Computed values

1. 4H-silicon carbide in P6_3mc, complex of a chlorine atom occupying a carbon lattice site and a vanadium atom occupying a silicon lattice site, on the quasi-cubic site of C and the quasi-cubic site of Si, net spin 1 μB at charge +3 and 2 μB at charge +2: HSE06 mass-weighted displacement ΔQ between the charge states (+3/+2) 1.36 amu^½ Å, largest displacement of an atom between the charge states (+3/+2) 0.17 Å